Calculated properties

compound, symmetry, functional, result
Li4CaTeI4, "P3m1, no. 156", r²SCAN, crystal density 3.54 g/cm3; energy above the lowest-energy combination of other phases 19 meV atom⁻¹; crystal binding energy relative to isolated atoms 3.05 eV/atom
Co2Ni6Cu2H5, "P-3m1, no. 164", GGA-PBEsol, crystal density 8.62 g/cm3; energy above the lowest-energy combination of other phases 41 meV atom⁻¹; total DOS at the Fermi energy 0.59 per eV per atom